formula & symmetry & method & result \\
\hline
hexagonal Sr$_{2}$Ba$_{3}$As$_{3}$ & P6$_{3}$/mcm & r²SCAN+rVV10 & mean Bader charge (Ba) 1.12 e; mean Bader charge (Sr) 1.37 e; mean Bader charge (As) -1.93 e \\
K2AsH & Cmcm & r²SCAN+rVV10 & mean Bader charge (K) 0.76 e; mean Bader charge (As) -1.13 e; mean Bader charge (H) -0.40 e \\
monoclinic TcO$_{2}$ & - & r2SCAN & mean Bader charge (Tc) 2.10 e; mean Bader charge (O) -1.05 e \\
La3Zn2Ga & Cmmm & r2SCAN & mean Bader charge (La) 1.15 e; mean Bader charge (Zn) -1.05 e; mean Bader charge (Ga) -1.35 e \\
tetragonal SrFrSb & P4/nmm & r²SCAN+rVV10 & mean Bader charge (Fr) 0.67 e; mean Bader charge (Sr) 1.35 e; mean Bader charge (Sb) -2.02 e \\
monoclinic TaCrLaCaO$_{6}$ & Pc & r²SCAN+U & mean Bader charge (Ca) 1.61 e; mean Bader charge (La) 2.14 e; mean Bader charge (Cr) 1.50 e; mean Bader charge (Ta) 2.95 e; mean Bader charge (O) -1.37 e \\
orthorhombic Al$_{2}$Fe$_{3}$ & Fdd2 & r2SCAN & mean Bader charge (Fe) -0.82 e; mean Bader charge (Al) 1.23 e \\
Pd15AgSn4 & P4/mmm & r2SCAN & mean Bader charge (Pd) -0.25 e; mean Bader charge (Ag) 0.15 e; mean Bader charge (Sn) 0.89 e \\
trigonal K$_{3}$ScP$_{2}$O$_{8}$ & P$\bar{3}$ & r2SCAN & mean Bader charge (K) 0.87 e; mean Bader charge (Sc) 2.21 e; mean Bader charge (P) 3.86 e; mean Bader charge (O) -1.57 e \\
monoclinic MnNaBO$_{3}$ & C2/c & r²SCAN+U & mean Bader charge (Na) 0.89 e; mean Bader charge (Mn) 1.56 e; mean Bader charge (B) 2.40 e; mean Bader charge (O) -1.61 e \\
rhombohedral Zr$_{3}$NiS$_{6}$ & R$\bar{3}$ & r2SCAN & mean Bader charge (Ni) 0.67 e; mean Bader charge (Zr) 2.05 e; mean Bader charge (S) -1.14 e \\
triclinic Ti$_{5}$Mn$_{3}$Y$_{3}$Ca$_{5}$O$_{24}$ & P1 & r²SCAN+U & mean Bader charge (Ca) 1.60 e; mean Bader charge (Y) 2.24 e; mean Bader charge (Mn) 1.82 e; mean Bader charge (Ti) 2.37 e; mean Bader charge (O) -1.33 e \\